First-principles data

formula; case; theory; remark; result
a-In-Zn-O (cation ratio In:Zn = 1:2); "Zn atom (neighbours O at 1.86 and 1.89 Å; nearest metal In at 3.01 Å; 1.89 Å from the defect) at an O vacancy (charge +1; the missing O was bonded to 1 In and 3 Zn; nearest metals Zn at 1.9 Å, Zn at 2.5 Å, In at 2.5 Å, Zn at 2.7 Å and Zn at 3.0 Å)"; DFT-r2SCAN; "a learned potential made the glass; this form is never the stable one in HSE06"; "s contribution to the local spin moment in the PAW sphere 0.056 electrons; l = 1 projected spin population in the atom's PAW augmentation sphere 0.049 electrons; d-orbital spin population in the atom's PAW sphere 0.009 electrons"
a-In–Ga–Zn–O with cation ratio In:Ga:Zn = 3:1:1; "In atom (neighbours O at 2.07, 2.12 and 2.15 Å; nearest metal Ga at 3.15 Å; 1.52 Å from the defect) with the most spin in its sphere at an O vacancy (charge +1; the missing O was bonded to 2 In and 1 Zn; nearest metals In at 1.5 Å, In at 2.5 Å, Zn at 2.7 Å, Ga at 3.2 Å and In at 3.5 Å)"; HSE06 on r²SCAN geometries; "a learned potential made the glass; this form is never the stable one in HSE06"; "s contribution to the local spin moment in the PAW sphere 0.232 electrons; l = 1 projected spin population in the atom's PAW augmentation sphere 0.100 electrons; d-orbital spin population in the atom's PAW sphere -0.002 electrons"
amorphous In-Ga-Zn oxide (In:Ga:Zn = 1:1:4); "H atom (neighbours Zn at 1.73 Å (which has 4 O), Zn at 2.02 Å (5 O); nearest O at 2.45 and 2.50 Å) with the most spin in its sphere at interstitial H (charge 0; as H on metal; nearest metals Zn at 1.7 Å, Zn at 2.0 Å, Zn at 3.0 Å, Zn at 3.2 Å and In at 3.3 Å)"; HSE06 on r²SCAN geometries; "a learned potential made the glass; the structure isn't a minimum in HSE06; this form is never the stable one in HSE06"; s contribution to the local spin moment in the PAW sphere 0.252 electrons
InGaZnO₄ (amorphous, low density, 5.53 g/cm³); "In atom (neighbours O at 2.08, 2.09, 2.10, 2.11 and 2.23 Å; nearest metal Zn at 3.12 Å; 4.37 Å from the defect) at an O vacancy holding one H (charge 0; as H on metal; the missing O was bonded to 3 In and 1 Ga; nearest metals Ga at 1.9 Å, In at 2.6 Å, In at 2.6 Å, In at 3.2 Å and Ga at 3.2 Å)"; HSE06 on r²SCAN geometries; "a learned potential made the glass; this form is never the stable one in HSE06"; "s contribution to the local spin moment in the PAW sphere 0.001 electrons; l = 1 projected spin population in the atom's PAW augmentation sphere 0.001 electrons; d-orbital spin population in the atom's PAW sphere 0.001 electrons"
amorphous In-Ga-Zn oxide (In:Ga:Zn = 2:1:2); "In atom (neighbours O at 2.04, 2.12, 2.13, 2.20 and 2.31 Å; nearest metal Zn at 3.18 Å; 4.33 Å from the defect) at interstitial H (charge 0; as H on metal; nearest metals Zn at 1.7 Å, Zn at 2.0 Å, In at 3.1 Å, Ga at 3.1 Å and Zn at 3.3 Å)"; DFT-r2SCAN; "a learned potential made the glass; the structure isn't a minimum in HSE06; this form is never the stable one in HSE06"; "s contribution to the local spin moment in the PAW sphere -0.002 electrons; l = 1 projected spin population in the atom's PAW augmentation sphere 0.000 electrons; d-orbital spin population in the atom's PAW sphere 0.002 electrons"
amorphous Ga2O3; "O atom (neighbours Ga at 1.80 Å (which has 4 O), Ga at 1.81 Å (5 O), Ga at 1.93 Å (5 O); H at 2.21 Å; 2.21 Å from the defect) at interstitial H (charge 0; as H on metal; nearest metals Ga at 1.8 Å, Ga at 2.2 Å, Ga at 2.6 Å, Ga at 2.8 Å and Ga at 3.4 Å)"; LAK on r²SCAN geometries; "a learned potential made the glass; this form is never the stable one in HSE06"; "s contribution to the local spin moment in the PAW sphere 0.004 electrons; l = 1 projected spin population in the atom's PAW augmentation sphere 0.044 electrons"
a-In–Ga–Zn–O with cation ratio In:Ga:Zn = 5:1:6; "In atom (neighbours O at 2.09, 2.12 and 2.13 Å; nearest metal Zn at 2.94 Å; 2.29 Å from the defect) with the most spin in its sphere at an O vacancy holding one H (charge 0; as H on metal; the missing O was bonded to 2 In and 2 Zn; nearest metals Zn at 1.9 Å, Zn at 2.1 Å, In at 2.1 Å, In at 2.3 Å and In at 3.7 Å)"; HSE06 on r²SCAN geometries; "a learned potential made the glass; this form is never the stable one in HSE06"; "s contribution to the local spin moment in the PAW sphere 0.071 electrons; l = 1 projected spin population in the atom's PAW augmentation sphere 0.058 electrons; d-orbital spin population in the atom's PAW sphere 0.006 electrons"
a-In–Ga–Zn–O with cation ratio In:Ga:Zn = 4:1:1; "In atom (neighbours O at 2.03, 2.10, 2.14, 2.24 and 2.35 Å; nearest metal In at 2.83 Å; 2.26 Å from the defect) at an O vacancy (charge +1; the missing O was bonded to 3 In; nearest metals In at 1.8 Å, In at 2.3 Å, In at 2.7 Å, In at 3.8 Å and In at 3.9 Å)"; LAK on r²SCAN geometries; "a learned potential made the glass; it may ionize in a larger cell; this form is never the stable one in HSE06"; "s contribution to the local spin moment in the PAW sphere 0.042 electrons; l = 1 projected spin population in the atom's PAW augmentation sphere 0.031 electrons; d-orbital spin population in the atom's PAW sphere 0.007 electrons"
a-In–Ga–Zn–O with cation ratio In:Ga:Zn = 2:1:1; "O atom (neighbours In at 2.04 Å (which has 4 O), In at 2.15 Å (6 O), In at 2.20 Å (5 O), In at 2.24 Å (6 O); 2.71 Å from the defect) at an O vacancy (charge +1; the missing O was bonded to 3 In and 1 Ga; nearest metals In at 1.9 Å, Ga at 2.2 Å, In at 2.7 Å, In at 3.4 Å and In at 3.6 Å)"; LAK on r²SCAN geometries; "a learned potential made the glass; this form is never the stable one in HSE06"; "s contribution to the local spin moment in the PAW sphere 0.007 electrons; l = 1 projected spin population in the atom's PAW augmentation sphere 0.053 electrons"
a-Ga-Zn-O (cation ratio Ga:Zn = 5:1); "Ga atom (neighbours O at 1.85, 1.91 and 1.92 Å; nearest metal Zn at 2.86 Å; 1.63 Å from the defect) with the most spin in its sphere at an O vacancy (charge +1; the missing O was bonded to 3 Ga; nearest metals Ga at 1.6 Å, Ga at 2.7 Å, Ga at 2.8 Å, Ga at 3.1 Å and Ga at 3.4 Å)"; HSE06 on r²SCAN geometries; "a learned potential made the glass; this form is never the stable one in HSE06"; "s contribution to the local spin moment in the PAW sphere 0.208 electrons; l = 1 projected spin population in the atom's PAW augmentation sphere 0.137 electrons; d-orbital spin population in the atom's PAW sphere 0.001 electrons"
a-Ga-Zn-O (cation ratio Ga:Zn = 1:1); "Zn atom (neighbours O at 1.93, 1.94, 1.96 and 2.28 Å; nearest metal Zn at 2.84 Å; 2.06 Å from the defect) at an O vacancy (charge +1; the missing O was bonded to 1 Ga and 3 Zn; nearest metals Zn at 1.9 Å, Zn at 2.0 Å, Zn at 2.1 Å, Ga at 2.1 Å and Ga at 3.2 Å)"; LAK on r²SCAN geometries; "a learned potential made the glass; this form is never the stable one in HSE06"; "s contribution to the local spin moment in the PAW sphere 0.012 electrons; l = 1 projected spin population in the atom's PAW augmentation sphere 0.014 electrons; d-orbital spin population in the atom's PAW sphere 0.008 electrons"
a-In-Zn-O (cation ratio In:Zn = 2:1); "In atom (neighbours O at 2.05, 2.13, 2.14 and 2.17 Å; H at 1.85 and 2.41 Å; nearest metal Zn at 3.17 Å; 1.85 Å from the defect) at an O vacancy holding two H (charge +1; as two H on metals; the missing O was bonded to 3 In and 1 Zn; nearest metals In at 2.2 Å, In at 2.2 Å, In at 2.5 Å, Zn at 2.6 Å and In at 3.3 Å)"; DFT-r2SCAN; "a learned potential made the glass; the structure isn't a minimum in HSE06; this form is never the stable one in HSE06"; "s contribution to the local spin moment in the PAW sphere -0.004 electrons; l = 1 projected spin population in the atom's PAW augmentation sphere -0.003 electrons; d-orbital spin population in the atom's PAW sphere 0.007 electrons"
a-In-Ga-O (cation ratio In:Ga = 1:2); "In atom (neighbours O at 2.08, 2.09, 2.13, 2.20, 2.25 and 2.55 Å; nearest metal Ga at 2.98 Å; 4.0 Å from the defect) at an O vacancy (charge +1; the missing O was bonded to 1 In and 3 Ga; nearest metals Ga at 2.1 Å, In at 2.1 Å, Ga at 2.2 Å, Ga at 2.4 Å and Ga at 3.2 Å)"; HSE06 on r²SCAN geometries; "a learned potential made the glass; it may ionize in a larger cell; this form is never the stable one in HSE06"; "s contribution to the local spin moment in the PAW sphere 0.003 electrons; l = 1 projected spin population in the atom's PAW augmentation sphere 0.000 electrons; d-orbital spin population in the atom's PAW sphere 0.000 electrons"
a-In–Ga–Zn–O with cation ratio In:Ga:Zn = 1:1:2; "O atom (neighbours Zn at 1.95 Å (which has 5 O), Zn at 1.98 Å (4 O), In at 2.13 Å (4 O), Zn at 2.13 Å (4 O); 3.34 Å from the defect) at an O vacancy (charge +1; the missing O was bonded to 2 In and 2 Zn; nearest metals Zn at 1.9 Å, In at 2.0 Å, In at 2.5 Å, Zn at 3.0 Å and Ga at 3.4 Å)"; HSE06 on r²SCAN geometries; "a learned potential made the glass; this form is never the stable one in HSE06"; "s contribution to the local spin moment in the PAW sphere 0.006 electrons; l = 1 projected spin population in the atom's PAW augmentation sphere 0.065 electrons"
a-Ga-Zn-O (cation ratio Ga:Zn = 2:1); "O atom (neighbours Ga at 1.80 Å (which has 4 O), Zn at 1.92 Å (4 O), Zn at 1.97 Å (5 O); H at 2.25 Å; 2.24 Å from the defect) at an O vacancy holding two H (charge +1; as two H on metals; the missing O was bonded to 2 Ga and 2 Zn; nearest metals Ga at 2.2 Å, Zn at 2.4 Å, Ga at 2.4 Å, Zn at 2.6 Å and Ga at 3.6 Å)"; HSE06 on r²SCAN geometries; "a learned potential made the glass; this form is never the stable one in HSE06"; "s contribution to the local spin moment in the PAW sphere 0.005 electrons; l = 1 projected spin population in the atom's PAW augmentation sphere 0.095 electrons"
a-In-Ga-O (cation ratio In:Ga = 1:1); "Ga atom (neighbours O at 1.83, 1.84 and 1.86 Å; nearest metal Ga at 3.09 Å; 1.74 Å from the defect) at an O vacancy (charge +1; the missing O was bonded to 1 In and 2 Ga; nearest metals Ga at 1.7 Å, In at 1.9 Å, Ga at 2.5 Å, Ga at 3.3 Å and In at 3.4 Å)"; HSE06 on r²SCAN geometries; "a learned potential made the glass; this form is never the stable one in HSE06"; "s contribution to the local spin moment in the PAW sphere 0.043 electrons; l = 1 projected spin population in the atom's PAW augmentation sphere 0.076 electrons; d-orbital spin population in the atom's PAW sphere 0.013 electrons"
a-In–Ga–Zn–O with cation ratio In:Ga:Zn = 1:3:6; "In atom (neighbours O at 2.17, 2.17, 2.18, 2.19, 2.25 and 2.25 Å; nearest metal Zn at 2.98 Å; 4.71 Å from the defect) at an O vacancy (charge +1; the missing O was bonded to 4 Zn; nearest metals Zn at 1.9 Å, Zn at 2.0 Å, Zn at 2.3 Å, Zn at 2.5 Å and Zn at 2.6 Å)"; HSE06 on r²SCAN geometries; "a learned potential made the glass; it may ionize in a larger cell; this form is never the stable one in HSE06"; "s contribution to the local spin moment in the PAW sphere 0.004 electrons; l = 1 projected spin population in the atom's PAW augmentation sphere 0.000 electrons; d-orbital spin population in the atom's PAW sphere 0.000 electrons"
a-In–Ga–Zn–O with cation ratio In:Ga:Zn = 1:3:2; "Ga atom (neighbours O at 1.81, 1.83, 1.88 and 1.91 Å; nearest metal Zn at 2.85 Å; 4.44 Å from the defect) at an O vacancy (charge +1; the missing O was bonded to 1 Ga and 3 Zn; nearest metals Zn at 1.4 Å, Ga at 1.6 Å, Ga at 3.2 Å, Zn at 3.2 Å and Ga at 3.6 Å)"; HSE06 on r²SCAN geometries; "a learned potential made the glass; this form is never the stable one in HSE06"; "s contribution to the local spin moment in the PAW sphere 0.001 electrons; l = 1 projected spin population in the atom's PAW augmentation sphere 0.001 electrons; d-orbital spin population in the atom's PAW sphere 0.001 electrons"
a-Ga-Zn-O (cation ratio Ga:Zn = 1:2); "Zn atom (neighbours O at 1.92, 1.95, 2.04 and 2.10 Å; nearest metal Zn at 2.86 Å; 4.84 Å from the defect) at an O vacancy (charge +1; the missing O was bonded to 1 Ga and 2 Zn; nearest metals Zn at 1.6 Å, Ga at 1.8 Å, Zn at 2.4 Å, Ga at 3.2 Å and Zn at 3.4 Å)"; HSE06 on r²SCAN geometries; "a learned potential made the glass; this form is never the stable one in HSE06"; "s contribution to the local spin moment in the PAW sphere 0.001 electrons; l = 1 projected spin population in the atom's PAW augmentation sphere 0.002 electrons; d-orbital spin population in the atom's PAW sphere 0.002 electrons"
a-In–Ga–Zn–O with cation ratio In:Ga:Zn = 1:4:1; "H atom (neighbours Zn at 1.77 Å (which has 5 O); nearest O at 2.33 and 2.33 Å; H at 2.25 Å) with the most spin in its sphere at an O vacancy holding two H (charge +1; as two H on metals; the missing O was bonded to 3 Ga and 1 Zn; nearest metals Ga at 1.8 Å, Ga at 2.0 Å, Ga at 2.4 Å, Zn at 2.5 Å and Ga at 3.5 Å)"; DFT-r2SCAN; "a learned potential made the glass; the structure isn't a minimum in HSE06; this form is never the stable one in HSE06"; s contribution to the local spin moment in the PAW sphere 0.277 electrons
a-In–Ga–Zn–O with cation ratio In:Ga:Zn = 4:2:3; "In atom (neighbours O at 2.03, 2.08, 2.09 and 2.54 Å; nearest metal Ga at 3.05 Å; 1.94 Å from the defect) with the most spin in its sphere at an O vacancy (charge +1; the missing O was bonded to 2 In and 2 Zn; nearest metals In at 1.9 Å, Zn at 2.2 Å, In at 2.3 Å, Zn at 2.6 Å and In at 3.4 Å)"; DFT-r2SCAN; "a learned potential made the glass; this form is never the stable one in HSE06"; "s contribution to the local spin moment in the PAW sphere 0.080 electrons; l = 1 projected spin population in the atom's PAW augmentation sphere 0.072 electrons; d-orbital spin population in the atom's PAW sphere 0.006 electrons"
amorphous In-Ga oxide (In:Ga = 1:5); "In atom (neighbours O at 2.09, 2.10, 2.15, 2.23 and 2.47 Å; nearest metal Ga at 3.27 Å; 4.6 Å from the defect) at an O vacancy (charge +1; the missing O was bonded to 4 Ga; nearest metals Ga at 1.9 Å, Ga at 2.1 Å, Ga at 2.4 Å, Ga at 2.4 Å and Ga at 3.2 Å)"; HSE06 on r²SCAN geometries; "a learned potential made the glass; this form is never the stable one in HSE06"; "s contribution to the local spin moment in the PAW sphere 0.003 electrons; l = 1 projected spin population in the atom's PAW augmentation sphere 0.002 electrons; d-orbital spin population in the atom's PAW sphere 0.000 electrons"
a-In–Ga–Zn–O with cation ratio In:Ga:Zn = 5:1:3; "In atom (neighbours O at 2.05, 2.16, 2.18, 2.29 and 2.38 Å; nearest metal Zn at 3.13 Å; 2.13 Å from the defect) at an O vacancy (charge +1; the missing O was bonded to 4 In; nearest metals In at 1.9 Å, In at 2.1 Å, In at 2.1 Å, In at 2.5 Å and Zn at 3.2 Å)"; HSE06 on r²SCAN geometries; "a learned potential made the glass; the structure isn't a minimum in HSE06; it may ionize in a larger cell; this form is never the stable one in HSE06"; "s contribution to the local spin moment in the PAW sphere 0.036 electrons; l = 1 projected spin population in the atom's PAW augmentation sphere 0.019 electrons; d-orbital spin population in the atom's PAW sphere 0.006 electrons"
a-In–Ga–Zn–O with cation ratio In:Ga:Zn = 3:2:1; "O atom (neighbours Ga at 1.86 Å (which has 3 O), Ga at 2.08 Å (6 O), In at 2.16 Å (4 O), In at 2.32 Å (6 O); 3.22 Å from the defect) at an O vacancy holding one H (charge 0; as H on metal; the missing O was bonded to 1 In, 2 Ga and 1 Zn; nearest metals In at 1.8 Å, Ga at 2.0 Å, Zn at 2.2 Å, Ga at 2.5 Å and Ga at 3.5 Å)"; DFT-r2SCAN; "a learned potential made the glass; it may ionize in a larger cell; this form is never the stable one in HSE06"; "s contribution to the local spin moment in the PAW sphere 0.005 electrons; l = 1 projected spin population in the atom's PAW augmentation sphere 0.051 electrons"
a-In–Ga–Zn–O with cation ratio In:Ga:Zn = 1:2:1; "O atom (neighbours Ga at 1.86 Å (which has 3 O), Ga at 2.01 Å (5 O), In at 2.14 Å (6 O), Zn at 2.21 Å (5 O); 3.04 Å from the defect) at an O vacancy (charge +1; the missing O was bonded to 1 In, 2 Ga and 1 Zn; nearest metals Ga at 1.8 Å, In at 2.4 Å, Ga at 2.4 Å, Zn at 2.4 Å and Ga at 3.5 Å)"; DFT-r2SCAN; "a learned potential made the glass; this form is never the stable one in HSE06"; "s contribution to the local spin moment in the PAW sphere 0.005 electrons; l = 1 projected spin population in the atom's PAW augmentation sphere 0.055 electrons"
a-In-Zn-O (cation ratio In:Zn = 1:1); "In atom (neighbours O at 2.11, 2.12, 2.17, 2.19 and 2.30 Å; nearest metal In at 3.17 Å; 7.27 Å from the defect) at an O vacancy holding one H (charge 0; as H on metal; the missing O was bonded to 2 In and 2 Zn; nearest metals In at 2.0 Å, Zn at 2.1 Å, In at 2.2 Å, Zn at 2.3 Å and Zn at 3.0 Å)"; HSE06 on r²SCAN geometries; "a learned potential made the glass; it may ionize in a larger cell; this form is never the stable one in HSE06"; "s contribution to the local spin moment in the PAW sphere 0.004 electrons; l = 1 projected spin population in the atom's PAW augmentation sphere 0.002 electrons; d-orbital spin population in the atom's PAW sphere 0.000 electrons"
a-In-Ga-O (cation ratio In:Ga = 3:1); "In atom (neighbours O at 2.04, 2.04, 2.06 and 2.20 Å; nearest metal Ga at 3.20 Å; 2.06 Å from the defect) at an O vacancy (charge +1; the missing O was bonded to 3 In and 1 Ga; nearest metals Ga at 1.9 Å, In at 2.1 Å, In at 2.4 Å, In at 2.5 Å and In at 3.7 Å)"; DFT-r2SCAN; "a learned potential made the glass; this form is never the stable one in HSE06"; "s contribution to the local spin moment in the PAW sphere 0.014 electrons; l = 1 projected spin population in the atom's PAW augmentation sphere 0.020 electrons; d-orbital spin population in the atom's PAW sphere 0.012 electrons"